Q: What does scalar-relativistic PBE0 give for an isolated pair of neutral Sc and Tl atoms (lowest electronic state found, classical scattering by the repulsive part of the potential, by centre-of-mass energy) (remark: not checked against measurements)?
A: The momentum-transfer cross section (at 100 eV) is 4.84 Å², the momentum-transfer cross section (at 300 eV) is 2.95 Å², the momentum-transfer cross section (at 1000 eV) is 1.60 Å² and the momentum-transfer cross section (at 3000 eV) is 0.847 Å².

Task: estimate the HSE06-D3(BJ)//r2SCAN+rVV10 result for the reaction O-H* + HfCp2Me2 → O-Hf(C5H5)2Me* + CH4 (HfCp2Me2 = bis(cyclopentadienyl)dimethylhafnium) on amorphous Ta2O5 with 4.7×10¹⁴ OH/cm² (1.27 nm² of surface per supercell) (remark: r2SCAN+rVV10 missed its lab check on barriers; one patch of a glass that a learned potential made; the saddle covers only part of the step; the slab has a lower form).
Answer: activation barrier (from the adsorbed state) 0.46 eV and transition-state energy (relative to the separated reactants) -1.12 eV

Task: estimate the r2SCAN+rVV10 result for one Ar atom in non-crystalline HfO2 (lowest-energy solute site in one amorphous cell, centred 1.68 Å from the nearest atom of the solute-free host, minimum solute–host separation r(Ar–O) = 2.62 Å) (remark: not checked against measurements; a learned potential made the glass; bonds of the glass change).
Answer: solution energy (from the free gas, negative if bound) 1.58 eV and zero-point correction to the solution energy 0.04 eV

Q: What does r2SCAN + Boltzmann transport with a constant mean free path give for rhombohedral CdMo6S8 in #148 (cell and coordinates from the r²SCAN meta-GGA) (remark: this method missed its lab check; the bands' parts of the mean Hall coefficient nearly cancel, so unequal scattering could change even its sign)?
A: The apparent carrier density from the size of the mean Hall coefficient at 295 K is 10.3 ×10²² cm⁻³ and the Hall mobility at 295 K per nm of mean free path is 0.194 cm²/(V s).

Q: What does r2SCAN+rVV10 give for the tetragonal (P42/nmc) phase of HfO2 doped with Y on 6.25% of cation sites, with 1.56% of the O sites vacant for charge compensation (epitaxial constraint: polar phase (111), biaxial strain -3%, orientation of lowest energy for this phase, 1 SQS, Hf30Y2O63) (remark: not checked against measurements; the tetragonal cell is distorted, and is tetragonal only on average)?
A: The computed band gap (counting any defect levels) is 4.33 eV.

Task: estimate the LAK + Boltzmann transport with a constant relaxation time result for hexagonal BaCuP in #194 (cell and coordinates from the r²SCAN meta-GGA) (remark: the same calculation in r2SCAN missed its lab check on Hall coefficients for a constant mean free path; the mean Hall coefficient's sign depends on the scattering that is assumed; so anisotropic that a polycrystal's value can lie far from the mean).
Answer: ordinary weak-field Hall coefficient at 295 K (negative if electron-like) (field along a) -52.0 ×10⁻¹⁰ m³/C, ordinary weak-field Hall coefficient at 295 K (negative if electron-like) (field along c) 122 ×10⁻¹⁰ m³/C and ordinary weak-field Hall coefficient at 295 K (negative if electron-like) (averaged over directions) 5.96 ×10⁻¹⁰ m³/C

Task: estimate the r2SCAN meta-GGA result for an O atom (bonded to 2 In and 1 Zn at 1.84 to 2.14 Å) in low-density a-InGaZnO4 (ρ = 5.53 g/cm³) (quenched structure 3, no defects) (remark: such values missed their lab check; a learned potential made the glass).
Answer: quadrupole coupling C_Q of ¹⁷O 4.97 MHz and field-gradient asymmetry η 0.31

Q: What does PBE0-D3(BJ)/SMD//B3LYP-D4 with no outer waters give for the binding of the C5H7O2⁻ anion to [Pt(H2O)4]²⁺ yielding [Pt(C5H7O2)(H2O)2]⁺ + 2 H2O in water (ligand, in any protonation state: acetylacetonate) (remark: the same calculation in ωB97M-V/SMD missed its lab check; the method's mean absolute error on like measurements is 8.8 log units)?
A: The log10 of the binding constant at 25 °C is 29.9.

Q: What does r2SCAN-D4//ωB97X-D3(BJ) give for the gas-phase ion-pair formation e⁻ + BMe(OEt) → B(OEt)⁺ + CH3⁻ + e⁻ (remark: not checked against measurements)?
A: The thermochemical threshold energy at 0 K is 11.13 eV.

Task: estimate the r2SCAN meta-GGA result for an O atom (of a hydroxyl; neighbours Zn at 2.01 Å (which has 4 O), Zn at 2.02 Å (4 O), Zn at 2.17 Å (4 O); H at 0.974 Å; 0.97 Å from the defect) at an O vacancy holding two H (charge +2; as one H on metal and a hydroxyl; the missing O was bonded to 1 Ga and 2 Zn; nearest metals Ga at 1.8 Å, Zn at 1.9 Å, Zn at 2.9 Å, Ga at 3.3 Å and Zn at 3.4 Å) in a-In–Ga–Zn–O with cation ratio In:Ga:Zn = 1:1:4 (remark: not checked against measurements; a learned potential made the glass; without the cell's charged background, about 0.2 eV higher per unit of positive charge; with the core hole its sign may differ).
Answer: initial-state O 1s binding-energy shift (relative to its element's mean in the defect-free film) 1.12 eV and initial-state O 1s binding-energy shift (relative to the same atom without the defect) 1.48 eV

Q: What does HSE06 + transition-state theory with a kT/h prefactor give for an O vacancy near the interface of amorphous Al2O3 on amorphous SiO2 (1.2 Å into the amorphous Al2O3 from interface 1, total charge +2, reaction: H in the O vacancy + H on a nearby anion → the vacancy + H2) (remark: one path at one site in one model; more than one step, with one saddle converged; the reactants have a lower arrangement; not checked against measurements)?
A: The log10 of the zero-point-corrected forward rate per second (at 125 °C) is 6.5 and the log10 of the zero-point-corrected forward rate per second (at 400 °C) is 9.3.

Task: estimate the GGA-PBEsol result for a single Ni adatom on monolayer WSe2 (remark: the same calculation in r2SCAN+rVV10 missed its lab check on metal adatoms).
Answer: adsorption energy from the free atom (negative if bound) -3.388 eV

Q: What does r2SCAN+rVV10 give for the reaction C3H9OSi* + H* → C3H10OSi at a full inhibitor layer of (diethylamino)trimethylsilane (bound by SiMe3(NEt2) + H* → SiC3H9* + C4H11N; 2.8 per nm²) on amorphous SiO2 with 4.1×10¹⁴ OH/cm² (1.45 nm² of surface per supercell) (remark: this method missed its lab check on layers' densities and losses; one patch of a glass that a learned potential made; the slab has a lower form)?
A: The reaction energy (to the adsorbed products) is 1.48 eV, the reaction energy (to the separated products) is 2.16 eV and the desorption energy of the gaseous product is 0.68 eV.

Q: What does detailed balance with unit sticking on RPBE//rev-vdW-DF2 give for Al/Co-terminated CoAl(110) with adsorbed AlI (remark: the same calculation in rev-vdW-DF2 missed its lab check on binding energies)?
A: The log10 of the desorption rate constant in s⁻¹ (200 °C) is -11.3, the log10 of the desorption rate constant in s⁻¹ (300 °C) is -6.5 and the log10 of the desorption rate constant in s⁻¹ (400 °C) is -3.2.

Task: estimate the r2SCAN meta-GGA result for an O atom (bonded to 1 In and 2 Zn; 3.43 Å from the defect) at an O vacancy (charge 0; the missing O was bonded to 1 In, 1 Ga and 2 Zn; nearest metals Ga at 1.7 Å, In at 1.9 Å, Zn at 2.4 Å, Zn at 2.9 Å and Zn at 2.9 Å) in a-In–Ga–Zn–O with cation ratio In:Ga:Zn = 3:1:2 (remark: such values missed their lab check; a learned potential made the glass; includes a lasting rearrangement of the glass).
Answer: quadrupole coupling C_Q of ¹⁷O 4.90 MHz and field-gradient asymmetry η 0.12

Q: What does unimolecular rate theory on r2SCAN-D4//PBE0-D3(BJ) give for gaseous Zn(C2H5)(acac) (10 Pa in 100 Pa of N2, acac: acetylacetonate) (remark: the same calculation in ωB97M-V missed its lab check on main-group rates)?
A: The log10 of the total one-step unimolecular decomposition rate in s⁻¹ (100 °C) is -13.5, the log10 of the total one-step unimolecular decomposition rate in s⁻¹ (200 °C) is -8.0, the log10 of the total one-step unimolecular decomposition rate in s⁻¹ (300 °C) is -4.1, the log10 of the total one-step unimolecular decomposition rate in s⁻¹ (400 °C) is -0.7 and the temperature at which the total one-step unimolecular decomposition rate reaches 0.01 s⁻¹ is 360 °C.

Q: What does r2SCAN+rVV10//rev-vdW-DF2 give for the reaction NiCp2* → Ni(cyclo[CCHCHCHCH])(Cp)* + H* on Ni/Si-terminated NiSi(111) precovered with 2.6 H per nm² (slab area 1.54 × 10⁻¹⁴ cm² per cell) (remark: the same calculation in rev-vdW-DF2 missed its lab check on clean surfaces' barriers)?
A: The activation barrier from the adsorbed reactant is 0.89 eV and the energy of the transition state less that on the clean surface, both relative to the gas is 0.37 eV.

Q: What does RPBE//rev-vdW-DF2 give for SiF_ads → F_ads + Si_ads on the (111) surface of rhodium?
A: The activation barrier from the adsorbed reactant is 2.08 eV.

Q: What does harmonic transition-state theory on optB88-vdW//rev-vdW-DF2 give for the elementary step CHCCH* + * → CHC* + CH* on Cu(111) (remark: the same calculation in rev-vdW-DF2 missed its lab check on barriers)?
A: The log10 of the forward rate constant in s⁻¹ (200 °C) is -5.6, the log10 of the forward rate constant in s⁻¹ (300 °C) is -2.3, the log10 of the forward rate constant in s⁻¹ (400 °C) is 0.0 and the log10 of the backward rate constant in s⁻¹ (300 °C, per site at unit coverages) is 6.8.

Task: estimate the PBE0-D3(BJ)/SMD//B3LYP-D4 with no outer waters result for the aqueous conversion of [Te(C3H2O4)(OH)5]⁻ (octahedral, singlet, ligand bound by 1 carboxyl O) to [TeO(C3H2O4)(OH)3]⁻ (octahedral, singlet, ligand bound by 2 carboxyl O) (balanced by liquid water; ligand, in any protonation state: malonate) (remark: not checked against measurements).
Answer: standard Gibbs energy change at 25 °C 9.2 kJ/mol

Q: What does LAK give for cubic Li2PdAl in #216 (cell and coordinates from the r²SCAN meta-GGA)?
A: The mean Fermi velocity is 9.89 ×10⁵ m/s.

Task: estimate the RPBE//rev-vdW-DF2 result for the decomposition of adsorbed CH3I to adsorbed CH3 and adsorbed I on silicon-terminated TiSi(210) (indexed with b < c < a).
Answer: activation barrier from the adsorbed reactant 0.96 eV and energy of the transition state relative to the gas-phase reactant 0.63 eV

Task: estimate the LAK + Boltzmann transport with a constant mean free path result for rock salt yttrium monophosphide in #225 (cell and coordinates from the r²SCAN meta-GGA) (remark: not checked against measurements; its Fermi surface is small, so slight doping could change this greatly).
Answer: transverse orbital magnetoresistance Δρ/ρ (averaged over three axes, with field times mean free path at 100 T nm) 4.8 %, transverse orbital magnetoresistance Δρ/ρ (averaged over three axes, with field times mean free path at 1000 T nm) 210 %, longitudinal orbital magnetoresistance Δρ/ρ (averaged over three axes, with field times mean free path at 100 T nm) 0.44 % and longitudinal orbital magnetoresistance Δρ/ρ (averaged over three axes, with field times mean free path at 1000 T nm) 2.3 %

Task: estimate the r2SCAN-D4//PBE0-D3(BJ) result for the gas-phase reaction Al(iBu)3 + NH3 → Al(iBu)2(NH2) + isobutane (remark: not checked against measurements).
Answer: reaction enthalpy at 298 K -104.5 kJ/mol